Simulation summary

crystal & symmetry & system & method & remark & result & experiment \\
\hline
rhombohedral InPbSb & R3m & - & r²SCAN & - & average volume per atom 31.8 Å3/atom & - \\
orthorhombic W$_2$Si$_3$Ge & Amm2 & uniaxial strain ∥ [100]: -2.4% & BLYP & - & N(E) within ~0.2 eV of E$_F$ 0.115 states/eV per atom & - \\
monoclinic Ni$_3$Ge$_4$ & C2/m & - & r²SCAN & - & N(E) within ~0.2 eV of E$_F$ 0.385 states/eV per atom & - \\
γ-TiCu & P4/nmm & [001]–[100] shear strain: +2.25% & r2SCAN+D3(BJ)-ATM & - & N(E) within ~0.2 eV of E$_F$ 0.573 states/eV per atom; mean magnitude of the group velocity on the Fermi surface 3.900 10⁵ m/s; strain energy per atom 1.987 meV atom⁻¹; shear stress 2.050 GPa & - \\
NaGaSe2 & Ibam & on the lattice of AgGaSe2 & rev-vdW-DF2 & - & hole conductivity effective mass (directional harmonic mean) 0.457 m0 & - \\
tetragonal WPd$_4$ & I4/m & - & EAM (force field) & - & Hill shear modulus 35.33 GPa; Hill Young's modulus E$_H$ 98.69 GPa; C$_{11}$ 197.1 GPa; C$_{12}$ 135.5 GPa; C$_{13}$ 147.6 GPa; C$_{33}$ 177.7 GPa & - \\
tetragonal Rb$_2$CsNbO$_4$ & I$\bar{4}$2m & [001]–[100] shear strain: +4.5% & M06-SX & - & theoretical VBM–CBM gap 5.03 eV & - \\
orthorhombic CuHg$_2$AlTe$_4$ & Pmn2$_1$ & -3% axial strain along [100] at fixed cross-section & GW (G0W0 from HSE06) & - & theoretical VBM–CBM gap 0.93 eV & - \\
monoclinic Ca$_2$RuAg$_3$O$_6$ & C2/m & - & r²SCAN & - & maximum atom-resolved spin moment 2.067 μB & - \\
hexagonal Ti$_2$PtCuAl$_2$ & P$\bar{6}$m2 & - & r²SCAN & - & length of lattice vector a 4.346 Å; c 5.482 Å; density 7.561 g/cm³; mean nearest-neighbour distance 2.583 Å; shortest Al–neighbor distance in the first coordination shell 2.509 Å; distance from Al to its farthest first-shell neighbor 2.861 Å & - \\
monoclinic AlIn$_5$P$_4$Sb$_2$ & Cm & - & MACE-MPA-0 (machine-learned potential) & - & enthalpy of formation -0.21 eV/atom & - \\
trigonal CoRuAl & P3m1 & - & LDA & - & net magnetic moment μ 0.45 Bohr magnetons per atom & - \\
tetragonal Au$_3$Cd & I4/mmm & - & PBEsol+SOC & - & N(E) within ~0.2 eV of E$_F$ 0.311 states/eV per atom; mean magnitude of the group velocity on the Fermi surface 11.91 10⁵ m/s & - \\
TaZr2S2Se4 & P3m1 & - & LDA & doubtful: it includes the strain energy of another functional's geometry & enthalpy of formation -1.21 eV/atom & - \\
monoclinic Al$_2$SSe$_2$ & Cc & uniaxial strain ∥ [001]: +1% & HSE06 & - & length of lattice vector a 11.71 Å; b-axis lattice constant 6.633 Å; c 7.424 Å; density 3.300 g/cm³; mean nearest-neighbour distance 2.280 Å; shortest Al–neighbor distance in the first coordination shell 2.182 Å & - \\
trigonal RaBi$_2$O$_6$ & P$\bar{3}$1m & - & HSE06 & - & C$_{33}$ 84.88 GPa; C$_{44}$ 28.47 GPa; VRH Poisson's ratio 0.317; polycrystalline longitudinal elastic wave velocity v$_l$ 3.964 km s⁻¹; S-wave velocity of the polycrystalline material 2.053 km s⁻¹; θ$_D$ from the mean sound velocity 261.1 K & - \\
orthorhombic Tl$_2$Cu$_2$STe & Amm2 & - & HSE06 & - & theoretical minimum direct band gap 0.943 eV & - \\
Cs2InBr5 & P4/mmm & - & HSE06 & - & theoretical VBM–CBM gap 3.08 eV & - \\
Cs3NbO4 & Imm2 & +0.75% biaxial strain in the (001) plane & HSE06 & doubtful & hole conductivity effective mass (directional harmonic mean) 5.543 m0 & - \\
rhombohedral Ca$_3$BiO$_6$ & R$\bar{3}$ & - & BLYP & - & enthalpy of formation -2.27 eV/atom & - \\
tetragonal ZrSnSi$_2$O$_8$ & I$\bar{4}$ & under biaxial strain of +3% in the (001) plane, other dimensions fixed & SevenNet-0 (machine-learned potential) & - & strain energy per atom 29.53 meV atom⁻¹; avg. in-plane stress (+ = tension) 14.67 GPa & - \\
orthorhombic Hf$_3$Co$_2$Ir$_2$Si$_5$ & Pmm2 & - & MACE-MPA-0 (machine-learned potential) & - & Hill shear modulus 52.19 GPa; Hill Young's modulus E$_H$ 141.9 GPa; VRH Poisson's ratio 0.359; polycrystalline longitudinal elastic wave velocity v$_l$ 4.902 km s⁻¹; S-wave velocity of the polycrystalline material 2.296 km s⁻¹; θ$_D$ from the mean sound velocity 302.5 K & - \\
cubic tin telluride & - & - & SCAN & doubtful: it includes the strain energy of another functional's geometry & enthalpy of formation -0.21 eV/atom & formation enthalpy -60.7 kJ/mol, or -0.315 eV/atom (298 K) \\
monoclinic Ca$_2$ScFe$_3$O$_8$ & Cm & - & PBEsol & - & net magnetic moment μ 0.80 Bohr magnetons per atom & - \\